Simulation summary

| Formula | Symmetry | System | Theory | Remark | net magnetization [μ_B/atom] |
|---|---|---|---|---|---|
| antiperovskite MgCo3C | - | - | LDA (VWN) | - | 0.18 |
| ReRbCl6 | #148 | +1% biaxial strain in the (10-10) plane, other dimensions held | r2SCAN | - | 0.25 |
| PtFeF6 | #148 | on the lattice of CuPtF6 | r2SCAN+rVV10 | - | 0.50 |
| NiAu | P4/nmm | at 2 GPa | r2SCAN+rVV10 | - | 0.33 |
| FeInB2O6 | #148 | -1% uniaxial strain along [11-20] | TASK | not the ground state | 0.50 |
| RuSrTeO6 | #149 | at 10 GPa | r2SCAN+D3(BJ) | - | 0.22 |
| PdPtFe2 | #123 | +2.4% biaxial strain in the (001) plane, other dimensions held | BLYP+SOC | - | 1.66 |
| Ni5Pt | #65 | on the lattice of CoNi5 | PBEsol | - | 0.55 |
| SnNd3N | #221 | - | PBEsol+U | - | 1.96 |
| HfVI6 | P-31m | - | HSE06+D3(BJ) | not the ground state | 0.38 |
| Ir5Mn | #65 | - | r2SCAN+SOC | - | 0.39 |
| Ni5Co | #123 | +1.6% uniaxial strain along [110] | PBEsol | - | 0.79 |